When Zr2Cu2GeSiP2 [P-4m2, no. 115] is calculated with OFR2 (remark: doubtful: it includes the strain energy of another functional's geometry), the enthalpy of formation is -0.75 eV/atom.
When MgHfN2 [I41/amd] is calculated with LDA (remark: doubtful: it includes the strain energy of another functional's geometry), the enthalpy of formation is -1.83 eV/atom.
When Cs3TeH [Pm-3m] is calculated with LDA, the enthalpy of formation is -0.94 eV/atom.
When Ta4Si3GeS4 [I-42m] is calculated with LDA (remark: doubtful: it includes the strain energy of another functional's geometry), the enthalpy of formation is -0.71 eV/atom.
When ScCu4Al [F-43m, no. 216] is calculated with OFR2, the enthalpy of formation is -0.30 eV/atom.
When AlInNb2O8 [P2] is calculated with LDA (remark: doubtful: it includes the strain energy of another functional's geometry), the enthalpy of formation is -2.87 eV/atom.
When In3Ga2AlAs6 [P-4m2] is calculated with LDA, the enthalpy of formation is -0.27 eV/atom.
When TaRhCu4 [F-43m, no. 216] is calculated with TM, the enthalpy of formation is -0.14 eV/atom.
When MgZnSeTe [Cc, no. 9] is calculated with r²SCAN, the enthalpy of formation is -0.96 eV/atom.
When KLi2Bi [R-3m, no. 166] is calculated with HSE, the enthalpy of formation is -0.57 eV/atom.
When BaPtS6 [P-1, no. 2] is calculated with GGA-PBEsol, the enthalpy of formation is -0.62 eV/atom.
When MgZn3Si2O8 [Cm, no. 8] is calculated with HSE, the enthalpy of formation is -2.11 eV/atom.
We ran r²SCAN on Al2Sn2SeS3 [Fmm2, no. 42] and found that its enthalpy of formation is -0.78 eV/atom.
We ran optB88-vdW on LaY2F3At6 [Cm, no. 8] (remark: doubtful: it includes the strain energy of another functional's geometry) and found that its enthalpy of formation is -2.44 eV/atom.
When TaNi6Tl [P4/mmm, no. 123] is calculated with GGA-PBEsol, the enthalpy of formation is -0.16 eV/atom.
When RbAuClF2 [C2/m] is calculated with r²SCAN, the enthalpy of formation is -1.69 eV/atom.
When SnZr2S2Se4 [C2, no. 5] is calculated with HSE06+D3(BJ), the enthalpy of formation is -1.20 eV/atom.
When Li2CaGeSe2S2 [Fmm2, no. 42] is calculated with r²SCAN, the enthalpy of formation is -1.31 eV/atom.
When Zr3TiCo4Si4 [I4mm, no. 107] is calculated with SCAN (remark: doubtful: it includes the strain energy of another functional's geometry), the enthalpy of formation is -0.81 eV/atom.
When HfAu3 [I4/mmm] is calculated with r²SCAN, the enthalpy of formation is -0.45 eV/atom.
When Cs3RbN6I2 [P4, no. 75] is calculated with rMS-RPBEl, the enthalpy of formation is -0.52 eV/atom.
We ran HSE on Cu3Au-type PdCu3 and found that its enthalpy of formation is -0.16 eV/atom.
When Ag3Si2 [R-3m, no. 166] is calculated with SevenNet-l3i5 (machine-learned potential), the enthalpy of formation is 0.29 eV/atom.
We ran LDA on Hg3Zn4Se7 [R3] (remark: doubtful: it includes the strain energy of another functional's geometry) and found that its enthalpy of formation is -0.43 eV/atom.